Computed values

PtPd2Ni3 (P-1, triclinic) by r²SCAN -> d_NN(Ni–Ni) 2.50 Å, nearest-neighbour bond length d(Ni–Pt) 2.55 Å, nearest-neighbour bond length d(Ni–Pd) 2.56 Å
RbCsTe5 (Cm, monoclinic) by r²SCAN+rVV10 -> d_NN(Te–Te) 2.79 Å, nearest-neighbour bond length d(Rb–Te) 3.77 Å, nearest-neighbour bond length d(Cs–Te) 3.79 Å